DFT results

DD-r²SCAN run on wurtzite ZnO, C_O defect, net spin moment: 1 μB for charge +3, 0 μB for charge +2, metastable defect configuration for charge +3 (remark: one charge is never the lowest (negative U)) finished: E(+2/+3) - E_VBM = 1.47 eV, E_CBM - E(+2/+3) = 1.88 eV
DD-RSH-CAM run on antimonselite (Sb2Se3), Ti_i defect (remark: a lower state may be missing; less sure for a partly filled d or f shell; this method missed its lab check) finished: E(+3/+4) - E_VBM = 0.36 eV, E_CBM - E(+3/+4) = 1.01 eV, E(+2/+3) - E_VBM = 1.01 eV, E_CBM - E(+2/+3) = 0.36 eV